Computed values

SevenNet-l3i5 (machine-learned potential) predicts that a neutral interstitial oxygen atom in PtRh4Ru5 (Pm) (vs. pure elements, 40 atoms/cell) has an energy of formation of 1.5 eV.
r2SCAN+rVV10 predicts that a neutral Se vacancy (site 5 of 5) in Nb2Se9 (C2/c) (44-atom cell, Se-rich) (remark: doubtful: it includes the strain energy of another functional's geometry) has an energy of formation of 1.0 eV.
r²SCAN predicts that a neutral interstitial hydrogen atom in In8N5P3 (Pm) (vs. pure elements, 32 atoms/cell) has an energy of formation of 0.3 eV.
PBEsol predicts that a neutral C interstitial in Y6Si2PTe3 (C2/m) (36-atom cell, from the pure elements) has an energy of formation of 2.3 eV.
TM predicts that a neutral Ge vacancy in Hf2TaGe2 (P4/mbm) (30-atom cell, from the pure elements) (remark: doubtful: it includes the strain energy of another functional's geometry) has an energy of formation of 3.9 eV.
r2SCAN+rVV10 predicts that neutral antisite platinum on the ruthenium sublattice in Al4PtCoRu2 (Cmmm) (vs. pure elements, 32 atoms/cell) has an energy of formation of -1.1 eV.
PBEsol gives a neutral potassium vacancy (site 2 of 2) in SnCaK2O4 (P2/m) (vs. pure elements, 32 atoms/cell) an energy of formation of 3.4 eV.
PBEsol predicts that a neutral Zn-on-Al antisite in BaZn2Al (R-3m) (32-atom cell, from the pure elements) has an energy of formation of 0.0 eV.